[rev-vdW-DF2] RhF4/RhSi(011) (MnP-type, b < a < c setting, Si-terminated) with 7.6 F/nm² preadsorbed, 1.58 nm² cell (remark: the surface itself rearranges; an adsorbed state may be short-lived; the search may have missed a lower arrangement of the layer): minimum bond length from adsorbed-species rhodium to surface silicon = 2.78 Å, shortest Rh-Rh bond length at the adsorbate/surface interface = 2.79 Å, minimum bond length from adsorbed-species fluorine to surface silicon = 1.68 Å, minimum bond length from adsorbed-species fluorine to surface rhodium = 2.24 Å, max. Rh-F bond length (adsorbate) = 2.14 Å